Computed values

Compound, Symmetry, Functional, Remark, net spin moment [μ_B/atom]
BiLuCl₆, "C2, monoclinic", r²SCAN, -, 0.00
AlZnNOF₆, "Ima2, orthorhombic", HSE06+D3, -, 0.00
GaLiSi₅As₆, "P31m, trigonal", r²SCAN, -, 0.00
MgAlTi6N8, Fm-3m, PBEsol, -, 0.00
CuRb₃O₂, "P4₁2₁2, tetragonal", r2SCAN+U, -, 0.00
LaPo, Fm-3m, r²SCAN, -, 0.00
MgNiPt2O6, R3, r2SCAN+U, the magnetic order is undecided, 0.20
CrMo7Te16, P-6m2, r2SCAN+rVV10, the magnetic order is undecided, 0.00
ZrSn2Se4, R-3m, r2SCAN+rVV10, -, 0.00
SmBiV2W2O12, Pc, r2SCAN+U, 4f moments left out, 0.22
ZnP₂N₄, "I-42d, tetragonal", r²SCAN, -, 0.00
Be₂B₂PN₅, "C2, monoclinic", HSE06, -, 0.00